DFT results

compound & system & functional & remark & result \\
\hline
asymmetric Σ75 boundary between bcc Mo grains with (3 4̄ 0) and (2 1̄1 10) boundary planes, misorientation 52.2°, with an interstitial F atom & site ranked 3 of 129 from the most stable by a learned potential, 0.67 solute atoms per nm² & PBEsol + Landauer transport & the same calculation in r2SCAN missed its lab check on pure metals' clean boundaries & specific resistance added to the clean boundary's 0.025 fΩ m²; specific resistance 0.931 fΩ m²; mean electron reflection probability (incident from the (3 -4 0) grain) 53.4 %; mean electron reflection probability (incident from the (2 -11 10) grain) 52.7 %; Landauer conductance per area 0.5704 ×10¹⁵ S/m² \\
Cu solute at the hcp Ru (213̄1) twin boundary & substituting for Ru, 1.07 solute atoms per nm² & PBEsol + Landauer transport & the same calculation in r2SCAN missed its lab check on pure metals' clean boundaries; may not be converged & specific resistance added to the clean boundary's 0.038 fΩ m²; specific resistance 0.805 fΩ m²; mean electron reflection probability 54.9 %; Landauer conductance per area 0.6818 ×10¹⁵ S/m² \\
asymmetric CSL boundary of fcc Cu with an O interstitial, Σ75, 52.2°, (3 4̄ 0)/(2 1̄1 10) & site ranked 3 of 96 from the most stable by a learned potential, 1.04 solute atoms per nm² & r2SCAN + Landauer transport & this method missed its lab check on pure metals' clean boundaries; may depend on the cell's size & specific resistance added to the clean boundary's 0.12 fΩ m²; specific resistance 0.316 fΩ m²; mean electron reflection probability 26.9 %; Landauer conductance per area 0.8535 ×10¹⁵ S/m² \\